Calculated properties

bare Ge(100), with buckled dimers (p(2×2)), N atom (bonded to 2 C and Zr, and to Ge of the surface; one of 2 alike) of intact adsorbed ZrCp(NMe2)3, coverage 0.78 per nm² by HSE06 ΔSCF on r2SCAN+rVV10 geometries (remark: not checked against measurements) => ΔE<sub>B</sub> N 1s relative to ZrCp(NMe2)3 in the gas phase, N with 2 C and Zr neighbours, averaged over 3 atoms 1.37 eV
SiH<sub>3</sub>N(CH<sub>3</sub>)<sub>2</sub>* scission to SiH<sub>2</sub>N(CH<sub>3</sub>)<sub>2</sub>* + H* on Si-terminated PtSi (011) (axis convention b < a < c) precovered by 17.7 Pt nm⁻², slab cell with a surface area of 1.58 nm² by rev-vdW-DF2 (remark: the saddle has no imaginary mode on a rigid slab) => breaking Si-H bond distance at the TS 1.56 Å, net Bader charge on the adsorbate in the activated complex 0.28 e, ZPE correction to the forward barrier -0.01 eV
normal spinel MgAl<sub>2</sub>O<sub>4</sub>, Au<sub>i</sub> center by G₀W₀@r2SCAN + r2SCAN relaxation energies (remark: a lower state may be missing; spin-orbit coupling matters here, and is left out; less sure for a partly filled d or f shell; an unsure finite-size correction; the carriers may be the host's own; a charge may not be stable; the host's gap may be too narrow; not converged with the cell's size; not checked against measurements) => trap level E<sub>t</sub> − E<sub>v</sub> (3+/4+) 0.54 eV
Si, Ga<sub>Si</sub>-Cr<sub>i</sub> complex, charge +1, spin 2, about Cs symmetry, nucleus: Si with 4 Si at 2.33 to 2.41 Å and 1 Cr at 2.54 Å, 2.54 Å from the atom with the most spin by PBEsol on HSE06 geometries (remark: the isotropic part lacks core polarization) => ²⁹Si isotropic hf coupling (A<sub>xx</sub> + A<sub>yy</sub> + A<sub>zz</sub>)/3 5.69 MHz, ²⁹Si dipolar hyperfine coupling T (A∥ = a<sub>iso</sub> + 2T) -0.84 MHz
monoclinic ordered Sc<sub>0.125</sub>Al<sub>0.875</sub>N [Cm], Ag<sub>Al</sub> center, ordered-alloy cell, site 2a, N coordination number 4, mean interatomic distance to these N atoms 1.91 Å by DD-RSH-CAM => emission bandwidth at 300 K for electron capture by a center of charge -1 0.52 eV
amorphous oxide of Ga and Zn in the atomic ratio 5:1, Ga atom (with a share of the trapped electrons; neighbours O at 1.86, 1.86 and 1.91 Å; nearest metal Ga at 2.40 Å; 1.43 Å from the defect) at an O vacancy (charge 0; the missing O was bonded to 3 Ga; nearest metals Ga at 1.4 Å, Ga at 1.6 Å, Ga at 2.6 Å, Ga at 3.3 Å and Ga at 3.3 Å) by LAK ΔSCF on r2SCAN geometries (remark: not checked against measurements; a learned potential made the glass; includes a lasting rearrangement of the glass) => E<sub>B</sub>(Ga 2p) − ⟨E<sub>B</sub>(Ga 2p, defect-free film)⟩ -0.26 eV
gas-phase formation of MoH<sub>3</sub>Cl<sub>2</sub> and HCl from MoH<sub>2</sub>Cl<sub>3</sub> and H<sub>2</sub> by protonolysis by PBE0-D3(BJ) on a saddle from the learned potential OrbMol-v2 (remark: not checked against measurements; DFT didn't confirm this saddle) => TS electronic energy relative to isolated reactants (doublet surface) 93.3 kJ/mol
pristine W(110), Cl atom (in Cl4W; bonded to W, and to W of the surface; one of 3 alike) of reacted WCl6 (split into Cl4W (on W) and 2 × Cl (on W)), surface coverage 0.88 nm⁻² by r2SCAN on r2SCAN+rVV10 geometries (remark: other products may be lower) => ground-state Bader charge of Cl -0.61 e, atoms-in-molecules (AIM) charge on Cl with the core vacancy present and its charge counted -0.07 e, change in adsorbate Bader electron population from the ground state to the core-hole state (overestimates electron transfer) 0.74, difference between the highest and lowest initial-state Cl 2p3/2 shifts of like atoms 0.10 eV
GaN, Be<sub>Ga</sub>-Fe<sub>Ga</sub> complex, charge -1, spin 5/2, about C1 symmetry, nucleus: Ga with 4 N at 1.93 to 1.97 Å, 3.12 Å from the atom with the most spin, mean of 2 alike by HSE06 => nuclear quadrupole coupling constant (NQCC) of gallium-69 -8.59 MHz, η 0.82, net spin within the atom's Voronoi cell 0.011 electrons, s-projected spin magnetization within the atom's PAW sphere 0.003 electrons, spin-up minus spin-down p occupation in the atom's PAW sphere 0.005 electrons, d contribution to the site's PAW-sphere spin magnetisation 0.004 electrons
Ga<sub>2</sub>O<sub>3</sub> in the amorphous phase, O atom (bonded to 3 Ga; 3.44 Å from the defect) at an O vacancy (charge +2; the missing O was bonded to 3 Ga; nearest metals Ga at 1.6 Å, Ga at 2.5 Å, Ga at 2.7 Å, Ga at 3.2 Å and Ga at 3.3 Å) by HSE06 on r2SCAN geometries (remark: such values missed their lab check; a learned potential made the glass) => nuclear quadrupole coupling constant C_Q of ¹⁷O 7.16 MHz
near-interface N_O in an a-Al<sub>2</sub>O<sub>3</sub>/a-InGaZnO<sub>4</sub> stack, 0.6 Å into the a-InGaZnO<sub>4</sub> from interface 2 by HISS (remark: one site in one model; a metastable level in HSE06; the glass itself may hold the carrier; includes a wider rearrangement of the stack; an unsure charge correction; its depth differs with its charge; the same calculation in HSE06 missed its lab check) => defect level (+4/+3) above E<sub>V</sub> of a-InGaZnO<sub>4</sub> 2.86 eV
rhombohedral ZnInGaO<sub>4</sub> [R3m], ordered model, O site coordinated by 1 Zn and 3 In by GGA-PBEsol => on-site force constant of O along the softest direction 9.3 eV/Å², on-site IFC of O (intermediate axis) 9.3 eV/Å², maximum principal value of the onsite force-constant tensor Φ<sub>ii</sub> of the oxygen atom 15.6 eV/Å²
gaseous Se(SH)2, name: bis(sulfanyl)selenium by G0W0@ωB97X-D3(BJ)//ωB97X-D3(BJ) => binding energy of occupied level 1, counted from the highest, with levels of like energy grouped 9.4 eV, binding energy of occupied level 2, counted from the highest, with levels of like energy grouped 9.8 eV, binding energy of occupied level 3, counted from the highest, with levels of like energy grouped 10.1 eV, binding energy of occupied level 4, counted from the highest, with levels of like energy grouped 12.4 eV, binding energy of occupied level 5, counted from the highest, with levels of like energy grouped 12.9 eV, binding energy of occupied level 6, counted from the highest, with levels of like energy grouped 14.1 eV
acid hydrolysis of the Si–N bond in the silicon nitride cluster model SiF<sub>3</sub>-N(SiH<sub>3</sub>)<sub>2</sub> by H<sub>3</sub>O⁺ in aqueous solution, no extra explicit waters, [etchant] = 1 mol/L, by an associative mechanism by ωB97M-V/C-PCM//B3LYP-D4 (remark: this method missed its lab check; with so few waters the separated reactants lie too high, so the etchant seems too reactive) => free energy of the pre-reaction complex with respect to the isolated reactants at 25 °C 32.3 kJ/mol, Gibbs energy of activation Δ‡G for TS1 measured from the isolated reactants (formation of the Si-O bond, 25 °C) 27.1 kJ/mol, ΔG(INT) vs. separated reactants (adduct, 25 °C) 2.0 kJ/mol, ΔG‡ of the second TS (Si–N scission with H transfer, 25 °C) measured from the separated reactants 85.5 kJ/mol, Gibbs free energy change from the separated reactants to the product complex at 25 °C -67.4 kJ/mol
monoclinic HfO2 [P21/c], In on Hf's site next to interstitial Cu, charge +1, spin 1/2, about C1 symmetry, nucleus: O with 1 Cu at 1.91 Å and 3 Hf at 2.13 to 2.20 Å, 1.91 Å from the atom with the most spin by r2SCAN on HSE06 geometries (remark: in a test radical the isotropic part was over 25% off the all-electron value) => ¹⁷O Fermi contact term -35.6 MHz, electron–nuclear dipolar coupling constant T for ¹⁷O (A∥ = A<sub>iso</sub> + 2T) -17.8 MHz
bare Co(0001), ordered monolayer of the phosphonic acid C6H6F9O3P (R-PO(OH)2 → RPO3H* + ½ H2, R = 1H,1H,2H,2H-perfluorohexyl) by optB88-vdW on rev-vdW-DF2 geometries (remark: this kind of calculation missed its lab check) => packing density with the lowest energy per molecule among 2.72, 3.17 and 3.81 3.81 molecules/nm²